{"formula": "decomposition of surface-bound SiH₂Cl₂ to surface-bound SiHCl₂ and hydrogen adatom on Rh(211)", "xc": "harmonic transition-state theory on RPBE//rev-vdW-DF2", "remark": "it probably has a faster way to split; the saddle is mainly another motion than the bond's breaking; further bonds break past the saddle", "log10 of the reverse rate constant in s⁻¹ at 300 °C, per site at unit coverages": -4.5, "log10 of the probability of reaction per surface impingement from the gas at 300 °C": -6.8}
{"formula": "Si(001)-(2×1):Cl with rebonded SB steps", "case": "reaction SiH2(g) + Cl* → SiH2Cl* (insertion in a surface bond) at a surface Si atom that is rebonded to a step, lateral cell area of 4.73 nm²", "xc": "r2SCAN+rVV10", "ZPE shift of the forward reaction barrier, from the adsorbed state [eV]": -0.06}
{"formula": "gas-phase reaction SiI3OCH(CH3)2 → SiI2OCH(CH3)2 + I", "xc": "rev-vdW-DF2//PBE0-D3(BJ)", "remark": "not checked against measurements", "298 K enthalpy of reaction [kJ/mol]": 271.5}
{"formula": "the reaction Ru(CH2CHCH2)2(cod)(g) + 14 NH3(g) → Ru(s) + 14 HCN(g) + 25 H2(g)", "case": "cod: 1,5-cyclooctadiene", "xc": "r2SCAN+rVV10//rev-vdW-DF2", "remark": "this method missed its lab check, putting depositions too far uphill", "electronic energy change of the reaction, ΔE [eV]": 33.96, "reaction free energy ΔG(T = 200 °C, pi = 1 bar for each gas) [eV]": 12.54, "reaction free energy ΔG(T = 300 °C, pi = 1 bar for each gas) [eV]": 9.27, "reaction free energy ΔG(T = 400 °C, pi = 1 bar for each gas) [eV]": 5.94}
{"formula": "YRuB₂", "sg": "Pnma, orthorhombic", "case": "structure optimized with r2SCAN, axes chosen so that c > a > b", "xc": "HSE06 + Boltzmann transport with a constant mean free path", "remark": "the same calculation in r2SCAN missed its lab check", "ordinary low-field Hall coefficient RH for B ∥ a at 295 K (negative for electrons) [×10⁻¹⁰ m³/C]": 3.89, "ordinary RH at 295 K (H ∥ b, low-field limit, negative if electron-like) [×10⁻¹⁰ m³/C]": 8.54, "low-field ordinary RH (295 K, H ∥ c) [×10⁻¹⁰ m³/C]": 4.96, "295 K ordinary Hall coeff. (low field, avg. over directions, − for electrons, + for holes) [×10⁻¹⁰ m³/C]": 5.80}
{"formula": "alpha-Al₂O₃", "case": "carbon–vacancy complex (C_{Al}–v_{Al}), charge -1, spin 1/2, about C1 symmetry, nucleus: O with 3 Al at 1.87 to 1.94 Å, with the most spin", "xc": "HSE06", "isotropic hyperfine interaction with the oxygen-17 nucleus [MHz]": -52.1, "A_dip(¹⁷O) (A∥ = A_iso + 2A_dip) [MHz]": -122, "quadrupolar coupling constant χ of oxygen-17 [MHz]": -13.1, "asymmetry parameter η": 0.20, "Voronoi atomic spin population ρ [electrons]": 0.783, "atomic s spin population ρs (PAW sphere) [electrons]": 0.012}
{"formula": "amorphous InGaZnO4 of low density (5.24 g/cm³)", "case": "O atom (neighbours In at 2.12 Å (which has 4 O), In at 2.20 Å (5 O), Ga at 2.21 Å (4 O), In at 2.44 Å (5 O); 3.09 Å from the defect) at an O vacancy (charge +1; the missing O was bonded to 2 Ga and 1 Zn; nearest metals Ga at 1.8 Å, Zn at 2.1 Å, Ga at 2.5 Å, In at 3.4 Å and In at 3.7 Å)", "xc": "HSE06 on r2SCAN geometries", "remark": "a learned potential made the glass; this form is never the stable one in HSE06", "s contribution to the local spin moment in the PAW sphere [electrons]": 0.008, "l = 1 projected spin population in the atom's PAW augmentation sphere [electrons]": 0.064}
{"formula": "CuAl2", "sg": "I4/mcm", "case": "Au on Al's site, rich limits set by the pure elements or spontaneous vacancies, ignoring other compounds", "xc": "RPBE on r2SCAN geometries", "remark": "not checked against measurements", "Au impurity formation energy in the Cu-rich limit, referenced to bulk Au [eV]": -0.13, "Au impurity formation energy in the Al-rich limit, referenced to bulk Au [eV]": 0.10}
{"formula": "aqueous half-reaction [WO2(OH)2(H2O)2] + e⁻ ⇌ [WO(OH)4(H2O)]⁻", "xc": "PBE0-D3(BJ)/SMD//B3LYP-D4 with no outer waters and a literature proton hydration energy", "remark": "the same calculation in ωB97M-V/SMD missed its lab check; the method's mean absolute error on like measurements is 0.38 V", "E⁰ vs. standard hydrogen electrode [V]": -0.86}
{"formula": "Ti-doped t-HfO₂ (P42/nmc, 12.5% Ti on cation sites)", "case": "film constrained in plane to the (111) net of the polar phase, biaxially strained by 0%, own lowest-energy orientation, alloy modeled by one Hf₂₈Ti₄O₆₄ SQS", "xc": "r2SCAN+rVV10", "remark": "the tetragonal cell is distorted, and is tetragonal only on average", "mass density ρ [g/cm³]": 9.749, "effective polar optical phonon frequency [cm^-1]": 255}
{"formula": "wurtzite ZnO", "sg": "P63mc", "case": "C on O's site, charge 0, spin 1, about C1 symmetry, nucleus: Zn with 3 O at 1.96 to 1.98 Å and 1 C at 2.05 Å, 2.05 Å from the atom with the most spin", "xc": "PBEsol on HSE06 geometries", "quadrupole coupling constant of ⁶⁷Zn [MHz]": -9.82, "Voronoi atomic spin population ρ [electrons]": 0.101}
{"formula": "AlH₃(N(CH₃)₃) on the (0001) surface of cobalt", "xc": "RPBE//rev-vdW-DF2", "remark": "the same calculation in rev-vdW-DF2 missed its lab check", "binding energy to the surface (negative if bound) [eV]": -1.69, "formation energy taking Al(s), CH₄(g), NH₃(g) and H₂(g) as the reference states [eV]": 1.68}
{"formula": "gas-phase reaction Fe(CO)4(py) → Fe(CO)3(py) + CO", "case": "py: pyridine", "xc": "a collision-limit estimate on CCSD(T)//PBE0-D3(BJ)", "remark": "not checked against measurements; a ground state's spin is unsure; a large T1 diagnostic", "upper bound on log10(k∞/s⁻¹) at 200 °C": 5.1, "upper bound on log10(k∞/s⁻¹) at 300 °C": 7.6, "upper bound on log10(k∞/s⁻¹) at 400 °C": 9.4}
{"formula": "TiAl", "sg": "P4/mmm, tetragonal", "case": "carbon hopping between interstitial positions", "xc": "PBEsol on rescaled r2SCAN geometries", "remark": "not checked against measurements; run without spin, though r2SCAN would give the crystal moments; reaching this path from the most stable site may cost more", "Em in the (001) plane (w/o ZPE) [eV]": 2.49, "activation energy for migration in the (001) plane including r2SCAN zero-point energy [eV]": 2.45}
{"formula": "bcc W(110) with an ordered adlayer of one O atom per primitive surface cell", "case": "smallest surface unit cell", "xc": "PBEsol + Boltzmann transport", "remark": "the same calculation in r2SCAN missed its lab check; the layer's order was imposed; the layer has no moiré or disorder to scatter from", "surface diffuseness 1 − p (0 = fully specular)": 0.101, "⟨Δρ·d⟩ per surface, average over current directions, thick film [μΩ cm nm]": 1.36, "Δρ·d per surface, thick-film limit, I ∥ [001] [μΩ cm nm]": 1.38, "Δρ·d per surface, thick-film limit, I ∥ [11̄0] [μΩ cm nm]": 1.34}
{"formula": "non-crystalline SiO₂ with 4.1 surface OH groups per square nanometer", "case": "MoOCl4 adsorbed on a full inhibitor layer of bis(dimethylamino)dimethylsilane (bound by SiMe2(NMe2)2 + H* → SiC4H12N* + C2H7N; 2.1 per nm²), slab cell with a surface area of 1.45 nm²", "xc": "transition-state theory on r2SCAN+rVV10", "remark": "not checked against measurements; one patch of a glass that a learned potential made; the adsorbed precursor is ionized, so this holds only at about one per cell; the slab has a lower form; with estimated vibrations", "Arrhenius desorption activation energy of the intact molecule at 400 °C [eV]": 0.72, "lg(A/s⁻¹) for desorption of the undissociated molecule, T = 400 °C": 16.6, "decadic logarithm of the molecular desorption rate constant in s⁻¹ at 250 °C": 9.6, "decadic logarithm of the molecular desorption rate constant in s⁻¹ at 400 °C": 11.2, "decadic logarithm of the molecular desorption rate constant in s⁻¹ at 550 °C": 12.1}
{"formula": "gaseous FeH2(CO)2⁻", "case": "anion of: dicarbonyldihydridoiron", "xc": "ωB97M-V//ωB97X-D3(BJ)", "remark": "spin-contaminated", "ground-state spin multiplicity (2S + 1)": 2}
{"formula": "the gas-phase dissociative electron attachment e⁻ + PtOCl2 → PtOCl + Cl⁻", "xc": "B2GP-PLYP-D3(BJ)//ωB97X-D3(BJ)", "remark": "not checked against measurements; a ground state's spin is unsure", "reaction threshold energy from thermochemistry at 0 K [eV]": -1.32}
{"formula": "gaseous PtF4", "case": "name: platinum tetrafluoride", "xc": "PBE0-D3(BJ)//ωB97X-D3(BJ)", "remark": "not checked against measurements", "ionization energy without geometry relaxation [eV]": 12.64, "adiabatic ionisation potential (AIP) [eV]": 12.46, "EA_v [eV]": 4.81, "AEA [eV]": 5.07, "negative-ion vertical detachment energy [eV]": 5.32}
{"formula": "regular O site near the interface between amorphous InGaZnO₄ and amorphous SiO₂ on top of it", "case": "1.2 Å into the amorphous InGaZnO4 from interface 2, total charge +1, reaction: O-H → H on another O, sought towards the channel's middle", "xc": "HSE06", "remark": "one path at one site in one model; not checked against measurements", "ETS − EIS [eV]": 0.10, "reverse activation energy [eV]": 0.38, "ΔE = E_final − E_initial [eV]": -0.28}
{"formula": "amorphous InGaZnO_x (In/Ga/Zn molar ratio 3/1/2)", "case": "O atom (bonded to 3 In and 1 Zn; 3.53 Å from the defect) at an O vacancy (charge +2; the missing O was bonded to 2 In, 1 Ga and 1 Zn; nearest metals In at 2.1 Å, In at 2.3 Å, Ga at 2.4 Å, Zn at 2.9 Å and Ga at 3.3 Å)", "xc": "r2SCAN", "remark": "not checked against measurements; a learned potential made the glass; includes a lasting rearrangement of the glass; without the cell's charged background, about 0.2 eV higher per unit of positive charge; with the core hole its sign may differ", "O 1s binding energy shift in the initial-state approximation, relative to the O mean in the pristine film [eV]": -0.07, "ΔEB(O 1s, initial state) with respect to the same site in the defect-free cell [eV]": 0.05}
{"formula": "gas-phase dissociation C2HF3 → CF2=CH + F", "case": "parent molecule: trifluoroethylene", "xc": "PBE0-D3(BJ)//ωB97X-D3(BJ)", "remark": "not checked against measurements", "bond dissociation energy (BDE) at 0 K [eV]": 5.07}
{"formula": "bare (001)-oriented monoclinic WO₃ surface", "case": "ordered monolayer of the carboxylic acid C5H10O2 (R-COOH → RCOO* + H*, R = butyl, H* on a surface anion), 3.69 molecules/nm², 2 per cell", "xc": "BEEF-vdW on rev-vdW-DF2 geometries", "remark": "this kind of calculation missed its lab check; such changes were mostly too negative; protons moved, so the layer isn't quite the equation's product", "Φ_coated − Φ_uncoated (step in E_vac at zero band bending) [eV]": -1.89}
{"formula": "monoclinic HfO₂", "case": "carbon replacing oxygen, O site in a shell of 4 Hf, mean radius 2.20 Å, charge states -1 and -2 with net moments of 1 μB and 0 μB respectively", "xc": "HSE06", "remark": "one charge is never the lowest (negative U); such barriers missed their lab check, and real ones can be far lower", "classical electron-capture energy barrier from the crossing of the configuration-coordinate curves, initial charge -1 [eV]": 0.81, "Eb (Marcus), electron capture, q = -1 [eV]": 0.80}
{"formula": "clean CoSi₂(111) with the surface stacking sequence Si/Co/Si", "case": "Cl atom (in CH3Cl2Si; bonded to Si, and to Si of the surface) of reacted SiMeCl3 (split into CH3Cl2Si (on Co and Si) and Cl (on Co and Si)), adsorbed at a surface density of 0.91 × 10¹⁴ per cm²", "xc": "RPBE ΔSCF on r2SCAN+rVV10 geometries", "remark": "its lab check passed, but had no case like this; other products may be lower", "Cl 2p3/2 binding energy (referenced to the Fermi level, calibrated to one measured line) [eV]": 199.01}
{"formula": "adsorbate-free β-Si₃N₄(0001)", "case": "surface N atom (bonded to 2 Si, and to Hf of the adsorbate; 0.4 Å below the adsorbate-free surface's top heavy atom; one of 3 alike) beside the adsorbed product of the step HfCl3* → HfCl2* + Cl* (earlier: HfCl4 dissociates at its bond to Cl), adsorbed at a surface density of 0.67 × 10¹⁴ per cm²", "xc": "r2SCAN on r2SCAN+rVV10 geometries", "remark": "the surface is metastable, as it has a lower form; the product may have lower forms", "ground-state Bader charge of N [e]": -2.12, "net Bader charge of the core-ionized nitrogen atom, core-hole charge included [e]": -1.62, "range of initial-state N 1s core-level shifts among like atoms (max − min) [eV]": 0.05}
{"formula": "amorphous In-Ga-Zn oxide (In:Ga:Zn = 3:1:1)", "case": "In atom (bonded to 5 O; 3.49 Å from the defect) at an O vacancy holding one H (charge -1; as H on metal; the missing O was bonded to 2 In and 2 Zn; nearest metals Ga at 1.6 Å, In at 1.6 Å, Zn at 2.1 Å, Ga at 3.2 Å and Zn at 3.4 Å)", "xc": "LAK on r2SCAN geometries", "remark": "such values missed their lab check, which had only other elements; a learned potential made the glass; it may ionize in a larger cell; metals trap two of the electrons, and in HSE06 such forms are almost never as stable as charge +1", "indium-115 quadrupolar coupling C_Q [MHz]": 182}
{"formula": "amorphous InZnO_x (In/Zn = 1/1)", "case": "mean spectrum of 32 random O atoms, pristine, broadened by 1 eV, energies aligned to the experimental peak of ZnO", "xc": "r2SCAN with half a core hole", "remark": "such values missed their lab check; a learned potential made the glass", "E_onset (O K-edge, σ = 0.25 Mb) [eV]": 531.34, "O K-edge XAS centroid (528–548 eV) [eV]": 538.44, "energy of the 1st of 2 peaks in the oxygen K-edge X-ray absorption spectrum [eV]": 533.8, "energy of the 2nd of 2 maxima in the oxygen K-edge X-ray absorption spectrum [eV]": 537.9}
{"formula": "gaseous TeF6", "case": "name: tellurium hexafluoride", "xc": "ωB97X-D3(BJ)", "distance from central Te to ligand F [angstrom]": 1.831, "smallest ∠(F–Te–F) [deg]": 90, "∠(F–Te–F)_max [deg]": 180}
{"formula": "gas-phase electron-impact dissociative ionization WO₂I₂ + e⁻ → O⁺ + WOI₂ + 2e⁻", "xc": "CCSD(T)//ωB97X-D3(BJ)", "remark": "not checked against measurements; a large triples correction", "reaction threshold energy from thermochemistry at 0 K [eV]": 20.53}
{"formula": "rhombohedral BaTiO₃", "case": "carbon replacing barium", "xc": "r2SCAN", "minimum C–O interatomic distance in charge state +2 [angstrom]": 1.29, "C dopant offset from the lattice site at q = +2 [angstrom]": 1.73, "minimum C–O interatomic distance in charge state 0 [angstrom]": 1.37, "C dopant offset from the lattice site at q = 0 [angstrom]": 1.33}
{"formula": "the gas-phase dissociative electron attachment e⁻ + W(C6H6) → W⁻ + C6H6", "xc": "ωB97M-V//ωB97X-D3(BJ)", "remark": "not checked against measurements; a ground state's spin is unsure", "reaction threshold energy from thermochemistry at 0 K [eV]": 0.89}